Computed values

1. intermetallic RhCoAl2 (space group P4/mmm): MACE-MPA-0 (machine-learned potential) atomic volume 12.7 A^3/atom
2. Ti2CS2 (space group I4/mmm), +3.38% [110]/[001] shear strain: rVV10 average DOS within approximately ±0.2 eV of the Fermi level 0.355 states/eV per atom, strain energy 0.800 meV/atom, shear stress σs 0.426 GPa